DFT results

vapor-phase conversion of PtF6 and SiH3 into PtF5 and SiH3F by an abstraction mechanism / PW6B95-D3(BJ)//ωB97X-D3(BJ) (remark: the same calculation in ωB97M-V missed its lab check on transition metals' reaction enthalpies; strong spin-orbit coupling is left out) / ΔH of reaction at 298 K -430.5 kJ mol⁻¹
beta-Si3N4, N vacancy defect neighboring Si-site Mg, charge -2, spin 1/2, on the N site with 3 Si at a mean 1.73 Å, about Cs symmetry, nucleus: Si with 3 N at 1.77 to 1.78 Å, 2.95 Å from the atom with the most spin / PBEsol on HSE06 geometries (remark: the isotropic part lacks core polarization) / ²⁹Si isotropic hyperfine coupling constant -659 MHz / axial component b of the ²⁹Si hyperfine tensor (A∥ = a + 2b) -29.7 MHz
reaction Ru(CH2CHCH2)2(cod)* + O* → Ru(CH2CHCH2)(CH2CCH2)(cod)* + OH* on Ru(0001), cod: 1,5-cyclooctadiene / optB88-vdW//rev-vdW-DF2 (remark: this method puts whole depositions too far uphill; a bond is so stretched that an adsorbate may be little more than its pieces) / ΔEr (each adsorbed species calculated separately) -0.96 eV
the fourth transition state in the aqueous cleavage of the Si-N bond of Si(NH2)2F-NHSiH3 (a cluster model of silicon nitride) by water (helped by F⁻), 3 further explicit waters, etchant at 1 mol/L, associative path; at this point: Si-N breaks / B3LYP-D4/C-PCM / Si–N(leaving group) distance 2.445 Å / magnitude of the imaginary vibrational frequency 179 1/cm